{"formula": "α-quartz SiO2", "sg": "P3_221", "case": "F–C defect pair (F_i–C_Si)", "xc": "HSE06 hybrid DFT", "remark": "some electrons of C_Si–F_i(-3) may be the host's own; C_Si–F_i(-3) may not be converged; C_Si–F_i can rearrange into a lower defect; shallow levels aren't counted", "lowest stable charge [e]": -3}